Simulation summary

cubic ZrC(100) contact on sillenite Bi12GeO20(100) / r²SCAN+rVV10 with HSE06 band edges (remark: this method failed a lab check: a barrier's change between two metals on one substrate) / electron barrier 1.03 eV / hole barrier 2.34 eV